DFT results

## clean TiN(100), reaction RuO4 → RuO3* + O* at a full inhibitor layer of 1,2,4-triazole (bound by triazole → C2H2N3* + ½ H2; 5.6 per nm²), cell footprint 1.78 nm², gas pressure set to 10 Pa
transition-state theory on optB88-vdW//r2SCAN+rVV10 results
remark: not checked against measurements; from a constrained structure, not a true saddle; the top may be a constrained point on the way into the layer; with estimated vibrations
Arrhenius parameter Ea for the rate constant from the adsorbed state at 250 °C: 1.50 eV
lg(k/s⁻¹) for the reaction starting from the adsorbed state, 250 °C: -2.4
log10(k_−1/s⁻¹) for the reverse step at 250 °C: -7.9
log10 of the probability of reaction per gas-surface collision at 250 °C: -13.7

## rhombohedral AlF3, molybdenum-for-aluminum substitution
r²SCAN results
remark: the spin is unsure
Mo local moment for q = +1 (PAW sphere): 1.73 μ_B
Mo local moment for q = 0 (PAW sphere): 2.64 μ_B
Mo local moment for q = -1 (PAW sphere): 1.77 μ_B

## (-311) twin boundary in monoclinic HfO2
GGA-PBEsol results
remark: from thin grains and few k-points, so it can be tenths of an eV off; the two grains' band edges are offset, which narrows the gap
highest occupied level relative to the bulk valence band maximum: 0.12 eV
lowest unoccupied state energy referenced to the bulk conduction-band minimum: -0.06 eV

## N on O's site in amorphous Ga-Zn oxide (Ga:Zn = 5:1), at an O site originally bonded to Ga at 1.84 Å, Ga at 1.92 Å, Ga at 1.96 Å
HISS results
remark: a learned potential made the glass; not checked against measurements, and a related check on crystals missed; a single hole may be bound too weakly; one site in one model
defect correlation energy U_eff: 0.88 eV

## amorphous SiO2 with a surface OH density of 4.1 nm⁻², etch step (*O)2SiF2 + CF2(g) → (*O)SiF2-CF2-*O (CF2 inserting into the Si-O back bond; once the site has reacted with 1 HF), before its 1.61 Å bond breaks, one Si at the site has bonded neighbors F at 1.57, 1.58 Å and O at 1.59, 1.61 Å, simulation cell area 1.45 nm²
r2SCAN+rVV10 results
remark: one patch of a glass that a learned potential made; one site of one small amorphous model; the surface is metastable, as it has a lower form; charges from the smooth valence density
total Bader charge Q of the gas-derived atoms in the adsorbed-product structure: -0.12 e

## non-crystalline In–Ga–Zn oxide with [In]:[Ga]:[Zn] = 10:1:1, In atom (with a share of the trapped electrons; neighbours O at 2.15, 2.23 and 2.29 Å; nearest metal Zn at 2.72 Å; 3.75 Å from the defect) at interstitial H (charge -1; as a hydroxyl; nearest metals Zn at 2.5 Å, In at 2.6 Å, In at 2.7 Å, In at 3.4 Å and In at 3.6 Å)
r²SCAN results
remark: such values missed their lab check, which had only other elements; a learned potential made the glass; it may ionize in a larger cell; metals trap two of the electrons, and in HSE06 such forms are almost never as stable as charge +1; includes a lasting rearrangement of the glass
¹¹⁵In C_Q: -282 MHz
asymmetry parameter of the nuclear quadrupole interaction: 0.43

## adlayer of acac on Ni/Si-terminated NiSi(010) (axes b < a < c), 1.16 nm² cell, acac: acetylacetonate
RPBE//rev-vdW-DF2 results
remark: not checked against measurements
average formation energy per adsorbate at a coverage of 0.9 nm⁻², relative to gas-phase CH4, H2O and H2: 4.92 eV
average formation energy per adsorbate at a coverage of 1.7 nm⁻², relative to gas-phase CH4, H2O and H2: 5.14 eV
average formation energy per adsorbate at a coverage of 2.6 nm⁻², relative to gas-phase CH4, H2O and H2: 5.82 eV
average formation energy per adsorbate at a coverage of 3.5 nm⁻², relative to gas-phase CH4, H2O and H2: 6.33 eV
average formation energy per adsorbate at a coverage of 4.3 nm⁻², relative to gas-phase CH4, H2O and H2: 6.67 eV

## ordered Hf0.5Zr0.5O2 (Pc), hydrogen–carbon complex (H_{i}–C_{O}), polar orthorhombic phase, alternating Hf/Zr (001) layers, charge state -3, O site coordinated by 2 Hf (2.13–2.25 Å) and 2 Zr (2.13–2.26 Å)
r²SCAN results
q_Bader(O) averaged over 2 atoms 3.7 Å from the defect center: -1.33 e
q_Bader(O) for one atom 4.0 Å from the defect center: -1.33 e